Calculated properties

- C14 HfAl2 (No. 194): DFT-PBEsol cell volume per atom 16.9 Å^3/atom
- (10-11)-oriented Ti5Si3N surface (No. 193): DFT-r2SCAN surface energy γ 2.24 J/m^2
- TmLu3Al8 (P3m1): DFT-r2SCAN ΔHf -0.54 eV atom⁻¹
- Pt3Be (No. 221): DFT-r2SCAN shear modulus of elasticity 95 GPa, modulus of elasticity in tension 254 GPa